Relaxed structures from a DFT study of these cases:
- triisobutylaluminium adsorbed on a full inhibitor layer of aniline (bound by aniline → C6H6N* + ½ H2; 2.7 per nm²) on bare W(110)
- the reaction [C6H5N]H* + Al(iBu)3 → [C6H5N]Al(iBu)2* + isobutane (Al(iBu)3 = triisobutylaluminium) at a full inhibitor layer of aniline (bound by aniline → C6H6N* + ½ H2; 2.7 per nm²) on bare W(110)
- the reaction Al(iBu)3 → C12H26Al* + H* (by C-H scission; Al(iBu)3 = triisobutylaluminium) at a full inhibitor layer of aniline (bound by aniline → C6H6N* + ½ H2; 2.7 per nm²) on bare W(110)
- the reaction Al(iBu)3 → Al(iBu)2* + iBu* (Al(iBu)3 = triisobutylaluminium) at a full inhibitor layer of aniline (bound by aniline → C6H6N* + ½ H2; 2.7 per nm²) on bare W(110)
- triisobutylaluminium adsorbed on a full inhibitor layer of aniline (bound by aniline → C6H6N* + ½ H2; 2.7 per nm²), less one molecule per cell, on bare W(110)
- the reaction Al(iBu)3 → Al(iBu)2* + iBu* (Al(iBu)3 = triisobutylaluminium) at a full inhibitor layer of aniline (bound by aniline → C6H6N* + ½ H2; 2.7 per nm²), less one molecule per cell, on bare W(110)

They can include metastable forms and reference structures, such as a clean host or a free molecule. Learned potentials proposed many of the starting structures, and made any amorphous part.

A slab (AlC36H51N4W84), relaxed in r2SCAN+rVV10 with the first 42 atoms held:
176
Lattice="12.9382 0 0 -5.9863 11.47 0 0 0 30" pbc="T T F"
W 3.862 0.273 6
W 11.586 0.819 6
W 6.373 1.365 6
W 1.159 1.912 6
W 8.883 2.458 6
W 3.669 3.004 6
W -1.545 3.55 6
W 6.179 4.096 6
W 0.965 4.643 6
W 8.69 5.189 6
W 3.476 5.735 6
W -1.738 6.281 6
W 5.986 6.827 6
W 0.772 7.374 6
W 8.497 7.92 6
W 3.283 8.466 6
W -1.931 9.012 6
W 5.793 9.558 6
W 0.579 10.104 6
W -4.635 10.651 6
W 3.09 11.197 6
W 0 0 8.235
W 7.724 0.546 8.235
W 2.51 1.092 8.235
W 10.235 1.639 8.235
W 5.021 2.185 8.235
W -0.193 2.731 8.235
W 7.531 3.277 8.235
W 2.317 3.823 8.235
W 10.042 4.37 8.235
W 4.828 4.916 8.235
W -0.386 5.462 8.235
W 7.338 6.008 8.235
W 2.124 6.554 8.235
W -3.09 7.101 8.235
W 4.635 7.647 8.235
W -0.579 8.193 8.235
W 7.145 8.739 8.235
W 1.931 9.285 8.235
W -3.283 9.832 8.235
W 4.441 10.378 8.235
W -0.772 10.924 8.235
W -1.552 3.554 10.441
W 0.767 7.403 10.433
W 3.284 8.456 10.45
W 0.591 10.111 10.433
W 3.102 11.174 10.445
W 3.882 0.294 10.461
W 11.587 0.843 10.46
W 6.358 1.352 10.473
W 1.157 1.916 10.526
W 8.885 2.455 10.477
W 3.656 3.005 10.517
W 6.193 4.065 10.45
W 0.97 4.645 10.492
W 8.7 5.197 10.463
W 3.464 5.742 10.49
W -1.752 6.282 10.466
W 5.988 6.821 10.463
W 8.49 7.92 10.481
W -1.936 9.016 10.461
W 5.8 9.559 10.515
W -4.635 10.656 10.494
W 10.26 1.711 12.579
W 7.556 3.307 12.585
W 4.882 4.813 12.636
W -0.389 5.507 12.554
W -0.602 8.181 12.609
W -3.287 9.778 12.604
W 4.393 10.424 12.603
W 7.806 0.563 12.7
W 2.611 1.043 12.693
W -0.187 2.781 12.679
W 10.026 4.398 12.698
W 7.299 6.037 12.651
W 2.073 6.556 12.658
W -3.056 7.12 12.69
W 4.616 7.647 12.715
W 7.074 8.746 12.695
W 1.918 9.272 12.698
W -0.721 10.897 12.652
W 12.777 0.025 12.828
W 5.089 2.119 12.89
W 2.269 3.889 12.854
N 1.017 3.056 14.442
N 2.622 5.56 14.422
N 9.934 5.741 14.435
C -3.824 10.969 14.547
C 4.001 5.963 14.579
C 0.129 9.512 14.559
C -5.191 10.341 14.578
C 6.196 0.538 14.67
C 0.986 1.653 14.672
C 6.35 5.183 14.746
C 2.25 0.949 14.794
C 4.931 4.872 14.781
C 5.807 7.618 14.838
C 1.564 9.398 14.84
C 2.306 10.64 14.762
C -0.572 10.784 14.78
C 7.65 0.486 14.851
N 5.504 1.779 14.861
H 9.015 5.675 14.86
C 6.821 6.545 14.85
C 4.395 7.323 14.891
H -0.452 8.621 14.867
H 7.78 9.295 14.902
C -0.262 1.036 15.023
H 7.001 4.399 15.127
H -3.071 10.382 15.082
H 3.336 10.618 15.13
C 6.602 11.1 15.065
H 0.7 3.624 15.219
H 11.834 1.651 15.322
H 4.578 4.008 15.313
H -1.186 4.068 15.3
H 2.065 5.589 15.276
H 8.12 1.267 15.438
H 3.713 7.994 15.395
H 6.078 8.528 15.36
H -1.455 10.817 15.409
H 2.971 1.337 15.513
C -2.067 5.982 15.485
H 7.683 6.728 15.492
H 1.901 8.601 15.494
H 5.749 10.606 15.513
C -1.13 5.01 15.835
H -2.854 7.919 15.967
C -2.114 7.167 16.228
Al 5.056 1.969 16.626
H 3.048 3.589 16.577
H 8.918 4.149 16.555
H 7.654 2.955 16.832
C -0.211 5.241 16.858
H 0.498 4.469 17.146
C -1.2 7.392 17.248
H 10.719 2.544 17.296
C 8.24 3.745 17.316
H 0.297 11.304 17.336
C 3.752 3.271 17.357
H 5.074 4.984 17.392
H 2.798 5.899 17.443
H 9.476 1.3 17.508
H 7.559 4.543 17.622
C -0.229 6.443 17.554
H -2.043 10.233 17.638
H 3.085 0.297 17.74
H -1.237 8.318 17.809
C 5.879 0.696 17.884
C 10.006 2.115 18.009
H 3.143 2.723 18.094
C 4.347 4.507 18.062
H 0.484 6.627 18.349
C -2.328 11.038 18.323
H 6.746 1.156 18.377
C 3.271 5.547 18.364
C 9.041 3.195 18.489
H -2.472 4.825 18.509
H 10.577 1.689 18.837
H 3.684 6.419 18.88
C 4.901 0.19 18.959
H 2.491 5.115 18.999
H -3.003 10.618 19.072
H 8.342 2.739 19.202
H 5.859 3.371 19.155
C 9.783 4.322 19.2
C 5.075 4.11 19.343
H -0.048 9.797 19.334
H 4.571 1.047 19.562
H 9.086 5.071 19.584
H 5.541 4.976 19.82
C -0.41 10.663 19.898
H 10.371 3.945 20.039
H 4.375 3.671 20.06
H 0.454 11.114 20.391
H -1.094 10.301 20.671

A slab (AlC32H41N4W84), relaxed in r2SCAN+rVV10 with the first 42 atoms held:
162
Lattice="12.9382 0 0 -5.9863 11.47 0 0 0 30" pbc="T T F"
W 3.862 0.273 6
W 11.586 0.819 6
W 6.373 1.365 6
W 1.159 1.912 6
W 8.883 2.458 6
W 3.669 3.004 6
W -1.545 3.55 6
W 6.179 4.096 6
W 0.965 4.643 6
W 8.69 5.189 6
W 3.476 5.735 6
W -1.738 6.281 6
W 5.986 6.827 6
W 0.772 7.374 6
W 8.497 7.92 6
W 3.283 8.466 6
W -1.931 9.012 6
W 5.793 9.558 6
W 0.579 10.104 6
W -4.635 10.651 6
W 3.09 11.197 6
W 0 0 8.235
W 7.724 0.546 8.235
W 2.51 1.092 8.235
W 10.235 1.639 8.235
W 5.021 2.185 8.235
W -0.193 2.731 8.235
W 7.531 3.277 8.235
W 2.317 3.823 8.235
W 10.042 4.37 8.235
W 4.828 4.916 8.235
W -0.386 5.462 8.235
W 7.338 6.008 8.235
W 2.124 6.554 8.235
W -3.09 7.101 8.235
W 4.635 7.647 8.235
W -0.579 8.193 8.235
W 7.145 8.739 8.235
W 1.931 9.285 8.235
W -3.283 9.832 8.235
W 4.441 10.378 8.235
W -0.772 10.924 8.235
W -1.551 3.554 10.439
W 0.768 7.404 10.434
W 0.591 10.111 10.434
W 3.101 11.172 10.445
W 3.882 0.294 10.46
W 11.588 0.842 10.458
W 6.358 1.352 10.472
W 1.157 1.915 10.525
W 8.885 2.455 10.476
W 3.656 3.006 10.515
W 6.193 4.065 10.451
W 0.97 4.646 10.492
W 8.701 5.198 10.464
W 3.465 5.742 10.492
W -1.752 6.282 10.465
W 5.989 6.822 10.463
W 8.489 7.92 10.482
W 3.284 8.456 10.451
W -1.937 9.016 10.462
W 5.801 9.558 10.515
W -4.635 10.656 10.495
W 10.261 1.709 12.575
W 7.557 3.308 12.585
W 4.882 4.814 12.639
W -0.388 5.506 12.551
W -0.603 8.179 12.609
W -3.289 9.781 12.607
W 4.394 10.423 12.602
W 7.808 0.563 12.699
W 2.608 1.05 12.688
W -0.183 2.781 12.679
W 10.03 4.396 12.691
W 7.302 6.033 12.653
W 2.071 6.556 12.663
W -3.057 7.118 12.696
W 4.617 7.647 12.715
W 7.076 8.745 12.697
W 1.919 9.271 12.704
W -0.72 10.898 12.651
W 12.774 0.022 12.826
W 5.088 2.122 12.885
W 2.272 3.892 12.857
N 2.639 5.559 14.424
N 9.939 5.731 14.431
N 1.005 3.077 14.451
C -3.83 10.99 14.545
C 4.018 5.967 14.582
C 0.142 9.516 14.556
C -5.192 10.353 14.579
C 6.197 0.542 14.664
C 0.975 1.677 14.684
C 7.652 0.498 14.849
C 2.238 0.97 14.791
C 4.954 4.881 14.792
C 6.371 5.199 14.783
C 5.813 7.632 14.839
C 1.575 9.407 14.844
C 2.313 10.653 14.757
C -0.567 10.785 14.778
N 5.502 1.78 14.855
H 9.025 5.597 14.852
C 6.831 6.563 14.861
C 4.402 7.329 14.892
H -0.434 8.622 14.86
H 7.784 9.309 14.909
C -0.272 1.049 15.021
H -3.072 10.41 15.08
H 3.343 10.635 15.125
C 6.598 11.11 15.061
H 0.643 3.651 15.207
H 7.026 4.42 15.174
H 11.818 1.655 15.317
H 4.598 4.013 15.316
H 2.089 5.565 15.282
H 3.716 7.995 15.399
H 6.079 8.545 15.357
H -1.446 10.814 15.414
H 8.109 1.276 15.453
H 2.966 1.36 15.501
H -1.432 3.884 15.464
C -2.067 5.91 15.504
H 7.709 6.765 15.47
H 1.91 8.618 15.509
H 5.747 10.614 15.51
H -2.588 7.962 15.818
C -1.292 4.841 15.955
C -1.969 7.138 16.163
Al 5.055 1.969 16.618
H 3.031 3.567 16.564
C -0.397 5.009 17.01
C -1.076 7.303 17.214
C 3.736 3.255 17.346
H 0.359 11.344 17.332
H 0.19 4.167 17.366
H 5.011 5.003 17.384
H 2.697 5.837 17.481
C -0.276 6.246 17.633
H 3.16 0.231 17.726
H -0.995 8.265 17.705
H -1.932 10.183 17.69
C 5.926 0.73 17.876
H 3.13 2.697 18.078
C 4.308 4.498 18.058
C -2.24 11.007 18.34
H 6.787 1.214 18.357
C 3.206 5.5 18.388
H 0.42 6.382 18.451
H 3.6 6.384 18.898
C 4.969 0.21 18.963
H 2.455 5.039 19.039
H 5.889 3.422 19.116
H -2.912 10.6 19.1
C 5.068 4.113 19.325
H 0.068 9.851 19.366
H 4.613 1.065 19.553
H 5.49 4.993 19.815
C -0.312 10.718 19.916
H 4.399 3.622 20.038
H 0.542 11.2 20.396
H -0.983 10.354 20.699

A slab (AlC30H45N3W84), relaxed in r2SCAN+rVV10 with the first 42 atoms held:
163
Lattice="12.9382 0 0 -5.9863 11.47 0 0 0 27.5" pbc="T T F"
W 3.862 0.273 6
W 11.586 0.819 6
W 6.373 1.365 6
W 1.159 1.912 6
W 8.883 2.458 6
W 3.669 3.004 6
W -1.545 3.55 6
W 6.179 4.096 6
W 0.965 4.643 6
W 8.69 5.189 6
W 3.476 5.735 6
W -1.738 6.281 6
W 5.986 6.827 6
W 0.772 7.374 6
W 8.497 7.92 6
W 3.283 8.466 6
W -1.931 9.012 6
W 5.793 9.558 6
W 0.579 10.104 6
W -4.635 10.651 6
W 3.09 11.197 6
W 0 0 8.235
W 7.724 0.546 8.235
W 2.51 1.092 8.235
W 10.235 1.639 8.235
W 5.021 2.185 8.235
W -0.193 2.731 8.235
W 7.531 3.277 8.235
W 2.317 3.823 8.235
W 10.042 4.37 8.235
W 4.828 4.916 8.235
W -0.386 5.462 8.235
W 7.338 6.008 8.235
W 2.124 6.554 8.235
W -3.09 7.101 8.235
W 4.635 7.647 8.235
W -0.579 8.193 8.235
W 7.145 8.739 8.235
W 1.931 9.285 8.235
W -3.283 9.832 8.235
W 4.441 10.378 8.235
W -0.772 10.924 8.235
W 3.873 0.276 10.438
W 0.753 7.399 10.442
W 3.288 8.448 10.441
W 0.589 10.105 10.431
W 3.113 11.164 10.421
W 11.588 0.842 10.454
W 6.356 1.363 10.463
W 1.149 1.921 10.523
W 8.885 2.461 10.48
W 3.64 3.01 10.476
W -1.553 3.566 10.467
W 6.21 4.082 10.468
W 0.962 4.646 10.494
W 8.699 5.181 10.489
W 3.461 5.741 10.476
W -1.753 6.29 10.493
W 6 6.814 10.464
W 8.493 7.911 10.493
W -1.927 9.026 10.482
W 5.808 9.55 10.51
W -4.628 10.659 10.494
W 7.849 0.523 12.591
W 10.264 1.683 12.58
W 4.85 4.851 12.62
W -0.446 5.531 12.626
W 2.053 6.564 12.637
W -0.602 8.247 12.638
W -3.278 9.835 12.616
W 4.409 10.4 12.583
W 2.632 1.074 12.698
W 5.027 2.15 12.654
W -0.191 2.774 12.693
W 7.511 3.267 12.703
W 10.033 4.363 12.699
W 7.341 5.993 12.718
W -3.101 7.135 12.702
W 4.634 7.613 12.709
W 7.101 8.739 12.679
W 1.936 9.241 12.673
W -0.686 10.932 12.705
W 12.793 0.018 12.803
W 2.266 3.904 12.833
N 6.262 2.11 14.369
N 2.638 5.549 14.374
C 6.61 0.71 14.549
N 0.997 3.115 14.453
C 4.011 5.954 14.56
C -5.11 10.383 14.573
C -3.757 11.043 14.567
C 1.005 1.714 14.683
C 0.12 9.761 14.716
C 2.482 10.531 14.693
C 8.031 0.458 14.753
C 2.28 1.031 14.813
C 4.922 4.85 14.798
C 6.338 5.164 14.841
C 5.821 7.599 14.829
C 1.55 9.442 14.845
C -0.376 11.139 14.838
C 6.806 6.511 14.9
C 4.403 7.321 14.872
H 7.864 9.347 14.918
C -0.237 1.062 14.977
H 3.507 10.357 15.045
C 6.661 11.122 15.033
H 9.622 3.507 15.113
H -3.69 7.896 15.108
H -0.54 8.992 15.127
H -2.984 10.484 15.104
H 6.05 2.6 15.239
H 0.564 3.673 15.186
H 2.096 5.493 15.229
H 8.625 1.187 15.293
H 11.851 1.661 15.27
H 4.532 3.991 15.336
H 6.998 4.409 15.254
Al -1.944 5.831 15.311
H 6.102 8.527 15.31
H 0.545 6.564 15.407
H 3.722 7.996 15.373
H 2.993 1.436 15.525
H 7.712 6.694 15.459
H 1.814 8.592 15.465
H 5.824 10.614 15.495
H -1.22 11.366 15.483
H 8.782 4.908 15.708
C 9.71 4.346 15.837
C -2.947 7.547 15.846
H -2.228 8.375 15.9
C -0.104 6.18 16.206
H 10.266 1.715 16.748
H -0.415 7.104 16.718
H 1.159 4.484 16.755
H 2.611 6.553 16.81
H 7.508 8.646 16.844
H 7.881 2.557 16.957
H -1.302 2.791 17.057
C 0.77 5.405 17.217
C -3.64 7.454 17.233
C 9.683 3.731 17.251
H 8.691 6.54 17.275
C 10.622 2.54 17.376
H -4.037 9.583 17.395
C 8.369 8.635 17.515
H 7.583 4.167 17.631
C 1.982 6.244 17.647
C 8.265 3.313 17.651
H 10.002 4.492 17.975
H 1.633 7.156 18.141
H -1.973 6.492 18.24
H -0.89 4.46 18.283
H 10.676 2.169 18.402
H 2.615 5.7 18.354
C -2.613 7.362 18.354
H -1.971 8.249 18.361
C 0.044 4.975 18.49
H 7.981 8.594 18.537
H 8.24 2.884 18.657
H 0.675 4.308 19.084
H -0.18 5.846 19.11
H -3.102 7.295 19.329

A slab (AlC30H45N3W84), relaxed in r2SCAN+rVV10 with the first 42 atoms held:
163
Lattice="12.9382 0 0 -5.9863 11.47 0 0 0 27.5" pbc="T T F"
W 3.862 0.273 6
W 11.586 0.819 6
W 6.373 1.365 6
W 1.159 1.912 6
W 8.883 2.458 6
W 3.669 3.004 6
W -1.545 3.55 6
W 6.179 4.096 6
W 0.965 4.643 6
W 8.69 5.189 6
W 3.476 5.735 6
W -1.738 6.281 6
W 5.986 6.827 6
W 0.772 7.374 6
W 8.497 7.92 6
W 3.283 8.466 6
W -1.931 9.012 6
W 5.793 9.558 6
W 0.579 10.104 6
W -4.635 10.651 6
W 3.09 11.197 6
W 0 0 8.235
W 7.724 0.546 8.235
W 2.51 1.092 8.235
W 10.235 1.639 8.235
W 5.021 2.185 8.235
W -0.193 2.731 8.235
W 7.531 3.277 8.235
W 2.317 3.823 8.235
W 10.042 4.37 8.235
W 4.828 4.916 8.235
W -0.386 5.462 8.235
W 7.338 6.008 8.235
W 2.124 6.554 8.235
W -3.09 7.101 8.235
W 4.635 7.647 8.235
W -0.579 8.193 8.235
W 7.145 8.739 8.235
W 1.931 9.285 8.235
W -3.283 9.832 8.235
W 4.441 10.378 8.235
W -0.772 10.924 8.235
W 3.873 0.275 10.44
W 0.757 7.401 10.444
W 3.29 8.449 10.445
W 0.591 10.106 10.429
W 3.116 11.164 10.421
W 11.59 0.842 10.461
W 6.355 1.363 10.462
W 1.15 1.922 10.529
W 8.885 2.46 10.479
W 3.637 3.009 10.481
W -1.554 3.565 10.464
W 6.208 4.081 10.469
W 0.96 4.647 10.499
W 8.695 5.179 10.483
W 3.46 5.741 10.479
W -1.752 6.29 10.484
W 5.997 6.814 10.465
W 8.49 7.912 10.484
W -1.926 9.027 10.475
W 5.808 9.551 10.511
W -4.628 10.66 10.494
W 7.851 0.526 12.586
W 10.262 1.692 12.588
W 4.846 4.849 12.62
W -0.448 5.533 12.622
W 2.063 6.561 12.645
W -0.603 8.246 12.629
W -3.274 9.823 12.615
W 4.411 10.4 12.584
W 2.638 1.059 12.71
W 5.028 2.144 12.657
W -0.199 2.787 12.698
W 7.509 3.267 12.707
W 10.021 4.373 12.686
W 7.343 5.992 12.723
W -3.104 7.135 12.669
W 4.639 7.613 12.72
W 7.108 8.737 12.677
W 1.937 9.24 12.678
W -0.682 10.929 12.705
W 12.803 0.028 12.813
W 2.262 3.904 12.851
N 6.266 2.104 14.371
N 1.012 3.056 14.447
N 2.632 5.569 14.402
C 6.628 0.709 14.549
C 4.012 5.949 14.574
C -5.097 10.344 14.577
C -3.736 10.995 14.571
C 8.051 0.469 14.747
C 1.023 1.651 14.655
C 0.157 9.757 14.711
C 2.511 10.545 14.677
C 2.304 0.981 14.821
C 4.91 4.833 14.8
C 6.33 5.125 14.834
C 1.588 9.448 14.841
C -0.353 11.131 14.835
C 6.819 6.463 14.896
C 4.428 7.308 14.89
C 5.849 7.565 14.851
H 7.87 9.305 14.918
C -0.218 1.014 15
H 3.541 10.377 15.021
H -0.496 8.982 15.122
H -2.97 10.432 15.111
C 6.678 11.08 15.051
H 6.049 2.587 15.244
H 0.653 3.583 15.239
H 6.982 4.359 15.239
H 8.643 1.204 15.285
H 11.884 1.625 15.312
H 9.827 3.412 15.316
H 4.511 3.975 15.331
H 2.073 5.594 15.253
Al -2.135 5.937 15.272
H 6.152 8.48 15.347
H 7.745 6.624 15.426
H -3.849 8.036 15.413
H 3.757 7.985 15.404
H 0.329 6.828 15.452
H 1.866 8.6 15.456
H 5.838 10.566 15.501
H -1.194 11.347 15.487
H 2.991 1.384 15.561
H 0.278 5.107 15.595
H -2.203 8.42 15.747
H 8.719 4.652 15.821
C 9.757 4.327 15.932
C -0.218 6.016 15.95
C -2.973 7.67 15.96
H -0.869 3.456 17.059
H 11.007 2.045 17.173
H 8.541 2.296 17.388
C 9.972 3.923 17.406
H 2.181 5.782 17.417
H 7.485 7.69 17.427
H -4.051 9.785 17.406
C 0.038 6.128 17.476
H 8.234 6.096 17.538
C -3.286 7.759 17.477
H 1.12 7.999 17.5
H -0.629 8.206 17.511
C 11.203 3.042 17.58
H 1.231 4.303 17.634
H -2.315 9.701 17.721
H 7.854 3.837 17.915
C 1.291 5.361 17.902
C 8.318 7.132 17.867
C 0.184 7.589 17.894
C -3.274 9.22 17.933
C 8.743 3.204 17.967
H 10.119 4.831 18.006
H -0.805 5.699 18.03
H -2.503 7.231 18.034
H -1.469 2.916 18.633
H 8.887 2.909 19.011
H 1.453 5.422 18.982
H 8.187 7.152 18.952
H 0.208 7.696 18.981
H -3.466 9.309 19.007

A slab (AlC30H45N3W84), relaxed in r2SCAN+rVV10 with the first 42 atoms held:
163
Lattice="12.9382 0 0 -5.9863 11.47 0 0 0 27.5" pbc="T T F"
W 3.862 0.273 6
W 11.586 0.819 6
W 6.373 1.365 6
W 1.159 1.912 6
W 8.883 2.458 6
W 3.669 3.004 6
W -1.545 3.55 6
W 6.179 4.096 6
W 0.965 4.643 6
W 8.69 5.189 6
W 3.476 5.735 6
W -1.738 6.281 6
W 5.986 6.827 6
W 0.772 7.374 6
W 8.497 7.92 6
W 3.283 8.466 6
W -1.931 9.012 6
W 5.793 9.558 6
W 0.579 10.104 6
W -4.635 10.651 6
W 3.09 11.197 6
W 0 0 8.235
W 7.724 0.546 8.235
W 2.51 1.092 8.235
W 10.235 1.639 8.235
W 5.021 2.185 8.235
W -0.193 2.731 8.235
W 7.531 3.277 8.235
W 2.317 3.823 8.235
W 10.042 4.37 8.235
W 4.828 4.916 8.235
W -0.386 5.462 8.235
W 7.338 6.008 8.235
W 2.124 6.554 8.235
W -3.09 7.101 8.235
W 4.635 7.647 8.235
W -0.579 8.193 8.235
W 7.145 8.739 8.235
W 1.931 9.285 8.235
W -3.283 9.832 8.235
W 4.441 10.378 8.235
W -0.772 10.924 8.235
W 3.873 0.272 10.434
W 0.752 7.398 10.438
W 3.287 8.449 10.442
W 0.59 10.101 10.435
W 3.123 11.181 10.43
W 11.595 0.835 10.456
W 6.358 1.363 10.461
W 1.15 1.916 10.517
W 8.888 2.471 10.496
W 3.642 3.016 10.474
W -1.559 3.557 10.47
W 6.204 4.084 10.469
W 0.964 4.648 10.491
W 8.69 5.184 10.469
W 3.462 5.745 10.479
W -1.758 6.278 10.485
W 5.998 6.817 10.465
W 8.483 7.914 10.473
W -1.922 9.026 10.474
W 5.804 9.554 10.515
W -4.63 10.653 10.492
W 7.848 0.52 12.611
W 10.251 1.692 12.638
W 5.018 2.156 12.649
W 4.851 4.866 12.632
W -0.441 5.52 12.617
W 2.061 6.566 12.641
W 1.923 9.237 12.65
W -3.268 9.797 12.606
W 4.409 10.417 12.592
W 2.637 1.055 12.685
W -0.147 2.766 12.654
W 7.488 3.26 12.695
W 7.345 5.996 12.718
W -3.091 7.095 12.664
W 4.631 7.63 12.71
W -0.634 8.221 12.677
W 7.108 8.719 12.691
W -0.686 10.928 12.691
W 12.802 0.011 12.82
W 2.285 3.903 12.832
W 10.019 4.343 12.784
N 6.217 2.096 14.372
N 1.041 3.047 14.422
N 2.661 5.575 14.387
C 6.544 0.688 14.535
C -3.713 10.989 14.521
C 1.08 1.64 14.63
H 10.314 1.988 14.615
C 4.028 5.99 14.564
C -5.067 10.325 14.571
C 10.169 3.125 14.716
C 0.042 9.755 14.694
C 2.404 10.487 14.69
C 7.953 0.408 14.756
C 2.358 0.967 14.801
C 4.956 4.902 14.81
C 1.467 9.401 14.822
C -0.444 11.133 14.825
C 6.365 5.249 14.877
C 6.797 6.604 14.932
C 4.387 7.362 14.881
C 5.796 7.672 14.859
H 7.915 9.285 14.911
C -0.15 0.999 15.01
H -2.926 10.403 14.999
H -1.776 3.43 15.076
H 0.327 5.347 15.063
Al -1.802 6.709 15.057
H -0.636 9.002 15.107
H 3.425 10.315 15.053
C 6.735 11.072 15.073
H 5.992 2.583 15.24
H 0.662 3.568 15.205
H 2.114 5.572 15.245
H 8.532 1.102 15.331
H 7.031 4.509 15.3
H 11.98 1.607 15.386
H 4.575 4.044 15.357
H 3.68 8.015 15.377
H 1.718 8.551 15.449
H 6.06 8.6 15.351
H 3.051 1.353 15.545
H 7.706 6.822 15.473
H 5.889 10.576 15.53
H -1.294 11.378 15.452
H 8.228 2.91 15.654
H 8.936 5.312 15.717
C -0.184 5.829 15.912
H -3.799 8.054 15.915
C 9.243 3.194 15.95
H 0.448 6.714 16.105
C -2.872 7.774 16.432
H -2.036 9.759 16.387
C 9.206 4.604 16.5
H 9.86 1.223 16.728
H 1.874 3.984 16.677
H -0.638 3.967 16.896
H 10.197 4.87 16.869
C 9.719 2.254 17.067
C -0.095 4.893 17.137
C -2.367 9.043 17.142
H -3.194 7.067 17.21
H 8.505 4.709 17.333
H -4.336 9.972 17.268
H 10.678 2.6 17.462
C 1.354 4.511 17.48
H -0.341 8.34 17.538
H 1.929 5.414 17.708
H 9.008 2.236 17.897
C -3.498 9.716 17.922
C -1.173 8.818 18.06
H -1.712 5.874 18.25
H 1.388 3.868 18.364
C -0.713 5.474 18.407
H -3.158 10.637 18.407
H -0.814 9.769 18.461
H -3.873 9.045 18.7
H -0.091 6.29 18.781
H -1.447 8.182 18.905
H -0.765 4.713 19.19
